Computed values

When the reaction MoOCl* → MoCl* + O* on Mo(110) precovered with 10.7 O per nm² (1.12 nm² cell) is calculated with rev-vdW-DF2 (remark: the layer has a lower arrangement that the search missed; the barrier may be too high, as the path starts above the reactants' lowest state; the saddle has no imaginary mode on a rigid slab; the layer rearranges into a higher form than its reference, and a lower one may exist), the Mo-O distance in the transition state (breaking bond) is 2.57 Å, the net Bader charge on the adsorbate in the transition state is -0.97 e and the zero-point correction to the forward barrier is -0.03 eV.